- cubic Al₃Sc intermetallic (Pm3̄m), (100) surface plane, L12 structure, 16.3 Å slab, relaxed in the 1×1 cell, cut between atomic planes 2.04 Å apart, with Al and Sc outermost on one side and Al on the other, on the side cut with Al and Sc outermost, for the Al atom 0.12 Å below the outermost atom: r²SCAN outward displacement from the bulk site -0.07 Å, lateral displacement from the bulk site 0.00 Å, Bader charge -0.86 e, shortest Al-Al distance 2.809 Å
- bare NiAl(110), F atom (bonded to Si, and to Al of the surface; one of 2 alike) of intact adsorbed SiF4, coverage 1.08 per nm²: PBEsol ΔSCF on r²SCAN+rVV10 geometries (remark: its lab check passed, but had no case like this; partly dissociated, with a bond stretched by over 18%) core-level F 1s binding energy (from the Fermi level, calibrated to one measured line) 685.09 eV
- (325̄4) TB in h.c.p. Ru: r²SCAN radius of the largest interstitial hole, to the nearest nucleus 2.25 Å
- neutral Ga atom interacting with a neutral I atom in vacuum, lowest state found, referenced to the free atoms: scalar-relativistic r²SCAN (remark: not checked against measurements) interaction energy (0.3 Å apart) 9842.7 eV, interaction energy (0.35 Å apart) 6639.2 eV, interaction energy (0.4 Å apart) 4681.7 eV, interaction energy (0.45 Å apart) 3299.5 eV, interaction energy (0.5 Å apart) 2366.4 eV, interaction energy (0.6 Å apart) 1317.6 eV
- orthorhombic rhodium silicide (RhSi) (Pnma), random distribution of Rh on the Si sublattice, 3.0 defects per 100 lattice sites, i.e. 6% of the Si sublattice: r²SCAN on PBEsol geometries (remark: a cell changed shape, which a film might not allow) density of states at the Fermi level 0.37 states/(eV atom)
- bare rutile TiO2(110), etch step *OH + *OH → *O + H2O(g) (H2O forming from OH and a neighbouring OH; once the site has reacted with 2 HBr), 1.15 nm² cell: r²SCAN+rVV10 (remark: not checked against measurements; sensitive to the slab's thickness; the initial surface may have a lower form) reaction energy (to the separated products) 2.30 eV, reaction energy (to the adsorbed products, before desorption) 0.53 eV
- clean TiN(100), tricarbonyl(1,3-cyclohexadiene)ruthenium adsorbed on a full inhibitor layer of bis(dimethylamino)dimethylsilane (bound by SiMe2(NMe2)2 → SiC4H12N* + C2H6N*; 1.1 per nm²), 1.78 nm² periodic slab model: r²SCAN+rVV10 shortest distance from the molecule's O to the surface's Ti 2.25 Å, shortest distance from the molecule's C to the surface's Ti 2.23 Å, height of the precursor's Ru above the undisturbed layer's top heavy atom 0.7 Å, net Bader charge of the adsorbed molecule -1.28 e
- the gas-phase abstraction Ru(EtCp)(dmpd) + OH → Ru(cyclo[C(CH2CH2)CHCHCHCH])(dmpd) + H2O, dmpd: 2,4-dimethylpentadienyl: r²SCAN-D4//ωB97X-D3(BJ) (remark: the same calculation in ωB97M-V missed its lab check on activation energies; the saddle lies below the separated products) activation enthalpy at 298 K (from separated reactants, doublet path) -44.8 kJ/mol
- bare Cu(111) surface, bis(ethylcyclopentadienyl)ruthenium adsorbed on a full inhibitor layer of trichloro(propyl)silane (bound by Si(nPr)Cl3 → SiC3H7Cl2* + Cl*; 2.0 per nm²), less one molecule per cell,, in-plane cell area 1.48 nm², pressure of the gas 10 Pa: transition-state theory on r²SCAN+rVV10 (remark: not checked against measurements; with estimated vibrations) log10 of the equilibrium fractional coverage by the intact molecule, ignoring reactions (250 °C) -2.9
- bare (010) surface of NiSi (space group Pnma, b < a and b < c), C atom (bonded to H and 2 C; one of 4 alike) of intact adsorbed benzotriazole, coverage = 0.89/nm2: PBEsol ΔSCF on r²SCAN+rVV10 geometries (remark: its lab check passed, but had no case like this; the thin slab distorts; the surface is metastable, as it has a lower form) core-level C 1s binding energy (from the Fermi level, calibrated to one measured line) 284.54 eV
- Si(001) 2×1 surface without co-adsorbates, reaction H* + H* → H2(g) (recombinative desorption) at neighbouring atoms of two dimers in one row (Si-H and Sn-H), 2.36 nm² simulation cell: transition-state theory on rev-vdW-DF2//r²SCAN+rVV10 (remark: r2SCAN+rVV10 missed its lab check on barriers; a state with two lone dangling bonds may have a lower, spin-polarized form) log10 of the rate constant of crossing the barrier in s⁻¹ (400 °C) 5.1, log10 of the rate constant of crossing the barrier in s⁻¹ (600 °C) 7.0, log10 of the rate constant of crossing the barrier in s⁻¹ (800 °C) 8.2, log10 of the rate constant of crossing the barrier in s⁻¹ (1000 °C) 9.0
- tetragonal molybdenum silicide (MoSi₂) (I4/mmm), random distribution of Mo on the Si sublattice, 12.2 defects per 100 lattice sites, i.e. 18% of the Si sublattice: GGA-PBEsol (remark: a cell changed shape, which a film might not allow) shortest distance from Mo to the nearest Mo 2.39 Å, shortest distance from Mo to the nearest Si 2.43 Å, shortest distance from Si to the nearest Si 2.49 Å
- low-density amorphous InGaZnO₄ (4.75 g/cm³), In atom (bonded to 5 O; 2.49 Å from the defect) at an O vacancy holding two H (charge +2; as one H on metal and a hydroxyl; the missing O was bonded to 2 In, 1 Ga and 1 Zn; nearest metals Ga at 1.9 Å, In at 2.2 Å, In at 2.6 Å, Zn at 2.6 Å and Zn at 3.5 Å): r²SCAN (remark: not checked against measurements; a learned potential made the glass; without the cell's charged background, about 0.2 eV higher per unit of positive charge; with the core hole its sign may differ) initial-state In 1s binding-energy shift (relative to its element's mean in the defect-free film) 0.23 eV, initial-state In 1s binding-energy shift (relative to the same atom without the defect) 0.62 eV
- Mg-substituted wurtzite ZnO (50% of all cation sites) with neighboring c-plane cation layers filled one by one, supercell of Zn₂₄Mg₂₄O₄₈, σ_ij = 0 for all components: r²SCAN (remark: not checked against measurements) lattice constant a 3.259 Å, lattice constant c 5.137 Å
- bare monoclinic WO3(001), etch step HF(g) → F (on 1 W) + H (on 1 O) (HF splitting its H-F bond, starting over W and O), 1.08 nm² cell: r²SCAN+rVV10 (remark: not checked against measurements) activation barrier (from the adsorbed state) 0.61 eV, transition-state energy (relative to the separated reactants) -0.24 eV, reverse barrier 0.32 eV
- polar o-phase (Pca21) Hf₀.₅Zr₀.₅O₂ (001) film with 6 layers of metal ions and vacuum on both sides, polar axis along c, alternating Hf/Zr layers, uptake of 1 NH₃ per 26 Å² on each face, face polarity labels taken from the as-cut slab: HSE06 on r²SCAN+rVV10 geometries (remark: not checked against measurements; the film left that phase as it relaxed, and what it became depends on the search; sensitive to the arrangement of H; the k-mesh can miss a band edge) ionisation energy (polarization's positive face) 6.12 eV, ionisation energy (polarization's negative face) 6.11 eV, electron affinity (polarization's positive face) 1.16 eV, electron affinity (polarization's negative face) 1.15 eV, calculated band gap (counting any surface states) 4.96 eV
- amorphous multicomponent oxide with In, Ga and Zn cations in a mole ratio of 3:1:2, In atom (bonded to 4 O and 1 H; to 5 O without the defect; 1.83 Å from the defect) at interstitial H (charge -1; as H on metal; nearest metals Ga at 1.8 Å, In at 1.8 Å, Zn at 2.9 Å, In at 3.0 Å and In at 3.3 Å): r²SCAN (remark: such values missed their lab check, which had only other elements; a learned potential made the glass; usually not the lowest form at this charge) quadrupole coupling C_Q of ¹¹⁵In -264 MHz, field-gradient asymmetry η 0.34
- cassiterite (SnO₂), W(Sn), lowest-energy configuration for each charge state: HSE (remark: the supercell may bias an open shell's anisotropy; not checked against measurements) change in formation energy at a hydrostatic volume change of -1.5% (charge +1, Fermi level at the valence band top) -75 meV, change in formation energy at a hydrostatic volume change of +1.5% (charge +1, Fermi level at the valence band top) 73 meV, change in formation energy at -2% biaxial strain in the (001) plane (charge +1, Fermi level at the valence band top) -198 meV, change in formation energy at +2% biaxial strain in the (001) plane (charge +1, Fermi level at the valence band top) 173 meV, change in formation energy at -1% strain under uniaxial stress along [100] (charge +1, Fermi level at the valence band top) -21 meV, change in formation energy at +1% strain under uniaxial stress along [100] (charge +1, Fermi level at the valence band top) 18 meV
- water interstitial (H2O or 2 OH) in amorphous In-Ga-Zn oxide of atomic ratio In:Ga:Zn = 1:4:1, charge 0, as two hydroxyls, with O bonded to Ga at 2.01 Å, In at 2.11 Å, and O bonded to Ga at 1.93 Å, In at 2.33 Å: r²SCAN (remark: a learned potential made the glass) highest harmonic wavenumber of the defect's atoms, with the host held 3681 cm-1, mean Bader charge of that O -1.29 e
- bare Ni(111) following chlorine adsorption, 14.4 × 10¹⁴ cm⁻² Cl added, reaction HCl(g) → Cl(surface) + 1/2 H2(g), in-plane supercell area: 0.62 nm2: rev-vdW-DF2//r²SCAN+rVV10 (remark: r2SCAN+rVV10 missed its lab check; a rebuilt layer, which a real surface needn't reach; its electronic state is in doubt) mean reaction energy (from zero up to this coverage) -0.47 eV
- an adlayer of CH3C on Si/Ti-terminated Ti5Si3(0001), 1.44 nm² cell: RPBE//rev-vdW-DF2 (remark: not checked against measurements; at best metastable in rev-vdW-DF2; a forced packing, past saturation; its magnetic state may differ from rev-vdW-DF2's; the program warned about an electronic state) mean formation energy per adsorbate (9.7 per nm², against CH4(g) and H2(g)) 2.97 eV
- *CCHCH₂CCCH₂CH₂CHO + *O → *CCHCH₂CCCH₂CH₂CO + *OH on Ir(211): harmonic transition-state theory on r²SCAN+rVV10//rev-vdW-DF2 (remark: the same calculation in rev-vdW-DF2 missed its lab check on barriers) log10 of the forward rate constant in s⁻¹ (200 °C, per site at unit coverages) -5.3, log10 of the forward rate constant in s⁻¹ (300 °C, per site at unit coverages) -2.0, log10 of the forward rate constant in s⁻¹ (400 °C, per site at unit coverages) 0.3, log10 of the backward rate constant in s⁻¹ (300 °C, per site at unit coverages) -5.6
- Cl⁺ fragment ion production via e⁻ + IrOCl₄ → IrOCl₃ + Cl⁺ + 2e⁻ in the gas phase: PBE0-D3(BJ)//ωB97X-D3(BJ) (remark: not checked against measurements) thermochemical threshold energy at 0 K 14.48 eV
- CH₃NH₂(ads) → CH₃NH(ads) + H(ads) on Si-terminated NbSi₂(101̄2): optB88-vdW//rev-vdW-DF2 (remark: the same calculation in rev-vdW-DF2 missed its lab check) energy of the transition state relative to the gas-phase reactant -0.05 eV
- Si(111), with one H on each top Si atom, etch step (*Si)GeBr3 + H(g) → *Si• + GeHBr3(g) (H• breaking the last Ge-Si back bond, from the Ge side), 1.15 nm² cell: HSE06-D3(BJ)//r²SCAN+rVV10 (remark: this method missed its lab check on barriers; its electronic state is in doubt; semilocal DFT tends to lower or remove radicals' barriers; the saddle covers only a later part of the step; the saddle covers only part of the step) reverse barrier (from the adsorbed products) 0.81 eV
- gas-phase dissociation SiH(NMe2)2 → Si(NMe2)2 + H: ωB97M-V//ωB97X-D3(BJ) (remark: not checked against measurements) bond dissociation energy at 0 K 1.73 eV
- α-quartz SiO2 (P3221), As on Si's site next to interstitial H, net spin 0 μB at charge +2 and 1 μB at charge +1: DD-r²SCAN (remark: it has rearranged away from the named sites; one charge is never the lowest (negative U); the pair isn't bound at some charges) transition level above valence band (+2/+1) 4.71 eV, transition level below conduction band (+2/+1) 5.87 eV
- gas-phase dissociative electron attachment e⁻ + nHexNH2 → CH3CH2CH2CH2CH2CH2NH + H⁻, parent molecule: hexylamine: B2GP-PLYP-D3(BJ)//ωB97X-D3(BJ) (remark: not checked against measurements) thermochemical threshold energy at 0 K 3.64 eV
- CN overlayer on Rh(111), periodic surface cell of 1.01 square nanometres: rev-vdW-DF2 mean formation energy per adsorbate (1.0 per nm², against CH4(g), NH3(g) and H2(g)) 2.22 eV, mean formation energy per adsorbate (2.0 per nm², against CH4(g), NH3(g) and H2(g)) 2.24 eV, mean formation energy per adsorbate (4.0 per nm², against CH4(g), NH3(g) and H2(g)) 2.28 eV, mean formation energy per adsorbate (6.0 per nm², against CH4(g), NH3(g) and H2(g)) 2.41 eV, mean formation energy per adsorbate (7.0 per nm², against CH4(g), NH3(g) and H2(g)) 2.49 eV, mean formation energy per adsorbate (7.9 per nm², against CH4(g), NH3(g) and H2(g)) 2.57 eV
- 2L WSe₂ (3R, AbA/BcB), in-plane lattice strained -4% along both axes, site letters run upward, cations lowercase and anions uppercase: optB86b-vdW (remark: not checked against measurements; sensitive to the choice of valence shells) interlayer spacing between the facing atomic planes 3.262 Å
- rhombohedral lead zirconium titanium oxide (Pb₂ZrTiO₆) (R3m), Fᵢ, using elemental reference phases for the atomic chemical potentials: HSE (remark: a lower state may be missing; not checked against measurements) formation energy with Fermi level in mid gap -1.14 eV, most stable charge with Fermi level in mid gap -1 e, formation energy with Fermi level at valence band top (charge -1) 0.83 eV
- interstitial hydrogen in amorphous indium gallium zinc oxide (In:Ga:Zn = 3:2:1), 174-atom model no. 6: DD-PBE0 + transition-state theory with r²SCAN prefactors (remark: a learned potential made the glass; the activation energy is too high, to judge by measurements) activation energy of the defect's diffusivity (charge +1, 100 to 400 °C) 1.25 eV, log10 of the diffusivity's Arrhenius prefactor in cm²/s (charge +1, 100 to 400 °C) -1.4